DFT results

LAK on r2SCAN geometries gives an O atom (bonded to 2 In, 1 Ga and 1 Zn; 3.20 Å from the defect) at interstitial H (charge -1; as a hydroxyl; nearest metals Zn at 2.6 Å, Zn at 2.7 Å, Zn at 2.8 Å, In at 2.9 Å and In at 3.3 Å) in a-InGaZnO4 obtained at a quenching rate of 270 K ps⁻¹ (remark: such values missed their lab check; a learned potential made the glass; metals trap two of the electrons, and in HSE06 such forms are almost never as stable as charge +1; includes a lasting rearrangement of the glass; the sign means little, as η is near 1) an electric quadrupole coupling constant C_Q of the O-17 nucleus of -1.25 MHz.